clean NiAl(110) slab, surface Ni atom (bonded to 6 Al and 4 Ni, and to P of the adsorbate; 0.1 Å above the adsorbate-free surface's top heavy atom) beside intact adsorbed PCl3, surface coverage 1.08 nm⁻²
functional: PBEsol ΔSCF on r2SCAN+rVV10 geometries
remark: its lab check passed, but had no case like this; at best metastable, as a reacted form is lower
binding energy of the Ni 2p3/2 photoemission line (zero at the Fermi level, calibrated using one measured line): 853.27 eV
Ni 2p3/2 BE shift from the substrate signal: 0.40 eV

pristine (010) facet of Pnma NiSi (smallest lattice constant b), surface Ni atom (bonded to 4 Si, and to N of the adsorbate; 0.3 Å above the adsorbate-free surface's top heavy atom) beside intact adsorbed N2, surface coverage 0.89 nm⁻²
functional: RPBE ΔSCF on r2SCAN+rVV10 geometries
remark: its lab check passed, but had no case like this; the thin slab distorts; the surface is metastable, as it has a lower form; its calibration, in a metal, may not carry over
binding energy of the Ni 2p3/2 photoemission line (zero at the Fermi level, calibrated using one measured line): 853.19 eV